{"formula": "B19 WIr", "sg": "Pmma", "xc": "PBEsol", "bulk modulus [GPa]": 367}